Q: What does DFT-HSE06 give for the (11-20) surface of La2CoRhO6 (R-3) (11.2 Å film)?
A: The electron affinity χ is 4.27 eV.

Task: estimate the DFT-r2SCAN result for the (111) surface of UGe3 (Pm-3m) (9.6 Å film).
Answer: work function 4.08 eV

Task: estimate the DFT-PBEsol result for Y3RhIn3Ge2 (P-62m).
Answer: DOS within ~0.4 eV of E_F 0.342 states/eV per atom

Task: estimate the r2SCAN+SOC result for Au2Nb (P6/mmm).
Answer: DOS within ~0.2 eV of E_F 0.281 states/eV per atom and average Fermi velocity 6.668 10⁵ m/s

Task: estimate the DFT-HSE06 result for a neutral ruthenium-on-zirconium antisite defect in Ga8RuZr2 (P4/mmm) (44-atom cell).
Answer: DOS within ~0.4 eV of E_F 0.331 states/eV per atom

Q: What does MS1 give for the neutral manganese vacancy in MnSb2Yb (P4/nmm) (32-atom cell, from the pure elements) (remark: doubtful: it includes the strain energy of another functional's geometry)?
A: The formation energy E_f is 0.08 eV.

Q: What does OFR2 give for an yttrium atom occupying a scandium lattice site (6-fold site) in N3Sc4Zn (P63/mmc) (12.5% Y)?
A: The DOS within ~0.4 eV of E_F is 0.399 states/eV per atom.

Q: What does r2SCAN+SOC give for a neutral zinc-on-yttrium antisite defect in Ga2YZn (P4/mmm) (32-atom cell, from the pure elements) (remark: doubtful: it includes the strain energy of another functional's geometry)?
A: The formation energy E_f is 3.47 eV.

Task: estimate the DFT-r2SCAN result for a neutral Na-on-Sb antisite in NaBa3SbO6 (R-3c) (44-atom cell).
Answer: M_tot per cell 4 μB and maximum site-projected spin moment 0.610 μB

Q: What does vdW-DF3-opt2 give for a (1 0 0)-oriented surface of In3Zn2 (P4/mbm) (3.6 Å film) (remark: doubtful: it includes the strain energy of another functional's geometry)?
A: The surface energy is 0.67 J m⁻².

Q: What does vdW-DF-cx give for BeCdSe2 (I-42d)?
A: The m_e* is 0.16 mₑ.

Q: What does DFT-PBEsol give for MoAu5 (Amm2)?
A: The DOS within ~0.4 eV of E_F is 0.617 states/eV per atom, the spin polarisation in the vicinity of the Fermi level is 11.62 % and the maximum site-projected spin moment is 0.692 μB.

Q: What does PET-MAD-S 1.6 (machine-learned potential) give for a (10-10)-oriented surface of Al6Cu3Sr2 (P-62m) (20.1 Å film)?
A: The surface energy is 0.98 J m⁻².

Q: What does DFT-HSE06 give for a (1 0 0)-oriented surface of Cd3Hg2Te5 (Imm2) (9.2 Å film)?
A: The mean nearest-neighbour distance is 2.781 Å, the distance between the top and bottom atomic planes of the slab is 7.466 Å and the shortest nearest-neighbor distance is 2.768 Å.

Task: estimate the DFT (LDA) result for the neutral strontium vacancy in Cl2O2Pb2Sr (C2/m) (28-atom cell, from the pure elements) (remark: doubtful: it includes the strain energy of another functional's geometry).
Answer: formation energy E_f 8.05 eV

Q: What does DFT-HSE06 give for a (0 0 1)-oriented surface of BaGe2In4 (P42/mnm) (8.9 Å film) (remark: doubtful: it includes the strain energy of another functional's geometry)?
A: The surface energy is 0.44 J m⁻².

Q: What does HSE12s give for a (10-10)-oriented surface of Bi2PdY6 (P-62m) (7.2 Å film)?
A: The calculated band gap is 0.00 eV.

Task: estimate the MS-PBEl result for the (0001) surface of Cu3In (P63/mmc) (6.4 Å film).
Answer: DOS within ~0.2 eV of E_F 0.404 states/eV per atom

Task: estimate the HSE06+D3(BJ) result for a neutral cadmium-on-tin antisite defect (site 1 of 2) in CdO2Sn (Pmm2) (24-atom cell).
Answer: calculated largest E_g near the Fermi energy 0.769 eV

Q: What does DFT-r2SCAN give for a (1 1 0)-oriented surface of C2PtU2 (I4/mmm) (9.8 Å film)?
A: The DOS within ~0.2 eV of E_F is 0.948 states/eV per atom, the spin polarisation in the vicinity of the Fermi level is 59.76 % and the maximum site-projected spin moment is 1.768 μB.

Q: What does DFT-HSE06 give for the neutral gallium vacancy in Al6Ga2Ru (P31m) (27-atom cell, from the pure elements) (remark: doubtful: it includes the strain energy of another functional's geometry)?
A: The formation energy E_f is 1.40 eV.

Q: What does DFT-HSE06 give for a (10-11) film of Ba4Au3 (about 9 Å thick, with Ca for the outermost Ba)?
A: The DOS within ~0.2 eV of E_F is 0.757 states/eV per atom.

Task: estimate the DFT-HSE06 result for a (10-10) film of AlMg3Y3Zn2 (about 13 Å thick (on the ordered crystal's own axes), with La for the outermost Y).
Answer: calculated band gap 0.00 eV

Task: estimate the DFT-HSE06 result for a (1 0 0)-oriented surface of Al3Co4Ta (I4/mmm) (4.1 Å film) (remark: doubtful).
Answer: work function 4.71 eV